Compound	Symmetry	Case	Method	Remark	Result
adsorbed layer of Cl atoms on Co/Si-terminated CoSi(100)	-	A = 1.17 nm²	rev-vdW-DF2	not checked against measurements; the surface itself rearranges	integral formation energy per adsorbate at 8.5 nm⁻², referred to gaseous Cl2 -1.69 eV; integral formation energy per adsorbate at 10.2 nm⁻², referred to gaseous Cl2 -1.52 eV; integral formation energy per adsorbate at 11.1 nm⁻², referred to gaseous Cl2 -1.39 eV; integral formation energy per adsorbate at 13.7 nm⁻², referred to gaseous Cl2 -1.08 eV
reaction RhCp(CO)2* → Rh(cyclo[CCHCHCHCH])(CO)2* + H* on Rh(211)	-	-	harmonic transition-state theory on rev-vdW-DF2	this method missed its lab check on barriers; the barrier may be too low, as DFT didn't follow the whole path; it probably has a faster way to split	log10 of the backward rate constant in site⁻¹ s⁻¹ at 300 °C and unit coverages 8.9; log10 of the reaction probability per gas-surface collision at 300 °C 0.0
bare (10-10) face of AlN	-	surface Al atom (bonded to 3 N, and to Br of the adsorbate; 0.1 Å below the adsorbate-free surface's top heavy atom) beside intact adsorbed HBr, adsorbed at a surface density of 1.08 × 10¹⁴ per cm²	r2SCAN+rVV10	at best metastable, as a reacted form is lower	shortest Al–N bond length 1.78 Å; Al-N bond length (max) 1.86 Å; surface–adsorbate Al–Br bond length 2.62 Å
In adatom on bare InAs(110)	-	-	transition-state theory on PBEsol with r2SCAN+rVV10's prefactor	the same calculation in r2SCAN+rVV10 missed its lab check on barriers	adatom hop rate per path along the second-easiest diffusion direction at 25 °C 44 s⁻¹; adatom hop rate per path along the second-easiest diffusion direction at 100 °C 5800 s⁻¹; adatom hop rate per path along the second-easiest diffusion direction at 250 °C 1.5e+06 s⁻¹; adatom hop rate per path along the second-easiest diffusion direction at 400 °C 3.3e+07 s⁻¹
tetragonal zirconium oxide	-	hydrogen substitutional on oxygen (H_O), dopant-favourable growth limit, (Δμ_H, Δμ_O) = (-0.71, -5.33) eV with respect to the elements	r2SCAN with HSE06 band edges	not checked against measurements	formation energy E_f of the defect with charge +3 for a Fermi level at the top of the valence band -10.47 eV; formation energy E_f of the defect with charge +1 for a Fermi level at the top of the valence band -4.11 eV; formation energy E_f of the defect with charge -1 for a Fermi level at the top of the valence band 6.04 eV; formation energy E_f of the defect with charge -2 for a Fermi level at the top of the valence band 11.20 eV; midgap formation energy -1.91 eV
gas-phase reaction NCCHO → HCN + CO	-	-	optB88-vdW//PBE0-D3(BJ)	not checked against measurements	molar reaction enthalpy at 298 K -1.4 kJ mol⁻¹
bare (110) face of RuAl	-	F atom (in C2H6FSi; bonded to Si, and to Ru of the surface) of reacted SiMe3F (split into C2H6FSi (on Ru) and CH3 (on Ru)), adsorbed at a surface density of 1.00 × 10¹⁴ per cm²	RPBE ΔSCF on r2SCAN+rVV10 geometries	not checked against measurements; other products may be lower	core-level F 1s binding-energy shift (relative to F bonded to Si in gaseous SiMe3F, after adding the adsorbate-free surface's work function) -2.10 eV
bare (100) face of TiN	-	full inhibitor layer of (diethylamino)trimethylsilane (bound by SiMe3(NEt2) → SiC7H18N* + ½ H2), supercell area 1.78 nm², surface density 1.7 molecules per nm²	r2SCAN+rVV10	this method missed its lab check on layers' densities and losses; this layer may not form	average reaction energy per molecule -0.72 eV; adsorption reaction energy of the weakest-bound molecule in the layer (negative = exothermic) -0.83 eV
amorphous indium gallium zinc oxide with an atomic ratio of In:Ga:Zn = 3:1:2	-	Zn atom (bonded to 4 O; 3.86 Å from the defect) at an O vacancy holding one H (charge +1; as H on metal; the missing O was bonded to 4 In; nearest metals In at 2.0 Å, In at 2.3 Å, In at 2.4 Å, In at 2.4 Å and In at 3.4 Å)	LAK on r2SCAN geometries	such values missed their lab check; a learned potential made the glass; the structure isn't a minimum in HSE06; includes a lasting rearrangement of the glass	⁶⁷Zn NMR quadrupolar coupling parameter C_Q -26.5 MHz
gas-phase reaction Si(CH3)2(N(CH3)2)2 + B(OH)(OSiH3)2 → Si(CH3)2(N(CH3)2)(OB(OSiH3)2) + HN(CH3)2	-	second reactant: a molecular model of boron's hydroxyl; surface modeled: silica	PBE0-D3(BJ)//ωB97X-D3(BJ)	not checked against measurements; part of the path wasn't followed, so the barrier may be higher	ΔH‡ (298 K, singlet path, vs. separated reactants) 45.8 kJ mol⁻¹
zinc blende AlN co-doped with 8.33% B and 8.33% Lu on the cation sites	-	stress-free, Al40B4Lu4N48 SQS supercell, one configuration	LDA	not checked against measurements	a 4.340 Å
substrate-free HfO2 film with a thickness of 6 cation layers, cut parallel to the (010) plane of the polar Pca21 crystal	-	bulk P along [001], NH3 surface density of 2 per 26 Å² on each of the two faces	LDA on r2SCAN+rVV10 geometries	not checked against measurements	surface formation energy (mean of both faces, relative to the crystal and free NH3 at 0 K) 0.21 J/m^2; total energy referenced to the bulk monoclinic (P21/c) crystal and isolated NH3 molecules at T = 0 K 107.4 meV per cation; E_rel of the parent crystal (reference: bulk monoclinic P21/c) 48.6 meV per cation; total-energy change on adsorption per NH3 added to the pristine slab (negative if stabilizing) -1.574 eV
Br-covered Al(111) at a coverage of 3.6 Br atoms/nm², starting from the clean surface	-	reaction 1/2 Br2(g) → Br(surface), cell area 0.83 nm²	r2SCAN+rVV10	this method missed its lab check	mean ΔE_rxn from zero up to this coverage -1.85 eV; avg. reaction energy, initial coverage 1.2 nm⁻², final coverage as stated -1.83 eV
two-atom system of uncharged F and In in free space	-	most stable electronic state found, E = 0 for the dissociated atoms	scalar-relativistic ωB97M-V	not checked against measurements	V(r = 0.2 Å) 8195.8 eV; V(r = 0.25 Å) 5048.3 eV; V(r = 0.3 Å) 3306.8 eV; V(r = 0.35 Å) 2291.2 eV; V(r = 0.4 Å) 1651.2 eV; V(r = 0.45 Å) 1205.6 eV
β-gallia	C2/m	lithium in an interstitial position (Li_i), charge +1, atom: Li with 4 O at 1.75 to 2.24 Å and 4 Ga at 2.30 to 2.61 Å, part of the defect	r2SCAN ΔSCF	such values missed their lab check, which had only other elements	Li 1s core-level shift with respect to Li_Ga in the -2 charge state 2.18 eV; initial-state contribution to the Li 1s core-level shift relative to substitutional Li on the Ga site in charge state -2 2.65 eV; core-hole screening contribution to the Li 1s binding-energy shift with respect to substitutional Li_Ga with charge -2 -0.47 eV
amorphous In3GaZn2O8 with an amorphous HfO2 overlayer	-	O atom (bonded to 3 Hf at 1.99 to 2.61 Å and 1 Ag at 2.35 Å; bonded to the added Ag; 1.2 Å into the amorphous HfO2 from the interface) at interstitial Ag (charge +1; 0.5 Å into the amorphous In3GaZn2O8 from the interface) in a stack	PBEsol ΔSCF on HSE06 geometries	atoms' shifts narrowly missed their lab check; one small model of the interface; includes a wider rearrangement of the stack; atoms move off their sites; includes this model's interface dipole	O 1s binding energy shift relative to the average inside the defect-free amorphous In3GaZn2O8 0.00 eV; initial-state (IS) core-level shift ΔE_IS of O 1s, with the mean binding energy inside the defect-free amorphous In3GaZn2O8 taken as zero 0.07 eV; screening contribution to the O 1s binding-energy shift with respect to the average inside the a-In3GaZn2O8 without the defect -0.07 eV